Simulation summary

Sc2YN3 [P-3m1] by MACE-MPA-0+D3(BJ) (machine-learned potential) → shear modulus (Hill average) 152.1 GPa, Young's modulus (Hill average) 359.8 GPa, elastic constant C11 382.9 GPa, elastic constant C12 87.21 GPa, elastic constant C13 89.20 GPa, elastic constant C33 403.4 GPa
MoSeTe [P-3m1] by PBE+rVV10L → theoretical smallest direct gap 1.237 eV
RbCsCl2 [P-3m1], under biaxial strain of +1% in the (0001) plane by DFT (PBEsol) → volume 38.4 Å³/atom
NiSe2 (nickel diselenide) [Pa-3], under biaxial strain of +3% in the (111) plane by PET-OMat-S (machine-learned potential) → energy relative to the unstrained cell 12.31 meV/atom, mean in-plane stress, positive in tension 3.736 GPa
Ga3Se2S, two-dimensional structure by DFT (PBE) (remark: doubtful) → electron affinity 3.91 eV
PtCo2Fe [P-6m2] by DFT (PBEsol) → volume 12.1 Å³/atom
VTaN2 [Imm2] by DFT (PBE) → lowest optical phonon at the zone centre (negative if imaginary) 166.2 cm⁻¹
PbTiSr2O6 [P4/mmm] by LDA+U → theoretical smallest direct gap 1.620 eV